Simulation summary

1. fluorite-type niobium dihydride [Fm-3m, no. 225]: r²SCAN energy of formation -0.27 eV/atom
2. tetragonal Cs3Mo2N5 [I41, no. 80]: r²SCAN energy of formation -0.56 eV/atom
3. monoclinic Hg12Cd11VO24 [C2/m, no. 12]: r2SCANh energy of formation -0.90 eV/atom
4. Ag2MoO4 [Fd-3m]: r²SCAN energy of formation -1.31 eV/atom; vs measured: formation enthalpy = -200.5 kcal/mol (298 K)
5. layered LiMoO2 [R-3m]: r²SCAN energy of formation -2.00 eV/atom
6. orthorhombic CaFeSiO4 [Pnma, no. 62]: r2SCAN+U energy of formation -2.82 eV/atom
7. monoclinic ordered AgGaTe1.5S0.5 [C2, no. 5]: r2SCAN+rVV10 energy of formation -0.36 eV/atom
8. orthorhombic Hf3N2 [Immm, no. 71]: r²SCAN energy of formation -1.54 eV/atom
9. spinel CuIn5S8: r2SCAN+rVV10 energy of formation -0.75 eV/atom
10. YCuIn2 [Cmcm]: r2SCAN+rVV10 energy of formation -0.45 eV/atom
11. monoclinic CaLu2Te4 [P2/m, no. 10]: r²SCAN energy of formation -1.66 eV/atom
12. orthorhombic HfSnO4 [Cmmm, no. 65]: r²SCAN energy of formation -2.82 eV/atom
13. Cu3Au-type ScIr3: r2SCAN+rVV10 energy of formation -0.65 eV/atom
14. ZnPbBiAs [R3m]: r2SCAN+rVV10 energy of formation 0.09 eV/atom
15. triclinic diarsenic pentaselenide (As2Se5) [P-1, no. 2]: r²SCAN energy of formation -0.05 eV/atom
16. orthorhombic La3Co2Ga3 [Cmcm, no. 63]: r²SCAN energy of formation -0.41 eV/atom
17. hexagonal promethium bromide (PmBr3) [P63/mmc, no. 194]: r2SCAN+rVV10 energy of formation -2.04 eV/atom
18. monoclinic LaYO2(O2) [Cm, no. 8]: r2SCAN+rVV10 energy of formation -3.22 eV/atom
19. C5H9ON [P21/c]: r2SCAN+rVV10 energy of formation -0.27 eV/atom
20. LiTa3O8 [C2/c]: r²SCAN energy of formation -3.05 eV/atom
21. VN [I4/mmm]: r2SCANh energy of formation -1.36 eV/atom; vs measured: VN (fcc, Fm-3m): formation enthalpy = -217.1 kJ/mol
22. cubic BaSrInSbO6 [F-43m, no. 216]: r2SCAN+rVV10 energy of formation -2.47 eV/atom
23. cubic ordered Hg0.75Cd0.25Te [P-43m, no. 215]: r2SCAN+rVV10 energy of formation -0.25 eV/atom
24. monoclinic Ag16Zn8FeSn7Te8S24 [Cm, no. 8]: r2SCAN+rVV10 energy of formation -0.38 eV/atom
25. tetragonal ThOs2Ge2 [I4/mmm, no. 139]: PBEsol energy of formation -0.45 eV/atom
26. Tb2Ag2Zn15 [R-3m]: r²SCAN energy of formation -0.28 eV/atom
27. triclinic Be15VO16 [P1, no. 1]: r²SCAN energy of formation -2.84 eV/atom
28. Ag2CdGeTe2Se2 [C2]: r²SCAN energy of formation -0.29 eV/atom
29. LuNiO3 [Pnma]: r²SCAN energy of formation -2.50 eV/atom
30. orthorhombic KTl2CuO2 [Pnnm, no. 58]: optB88-vdW energy of formation -0.90 eV/atom
31. hexagonal SrSn3O4 [P-62c, no. 190]: HSE06 energy of formation -1.66 eV/atom
32. orthorhombic SrIn2Te2Se2 [Cccm, no. 66]: r2SCAN+rVV10 energy of formation -1.02 eV/atom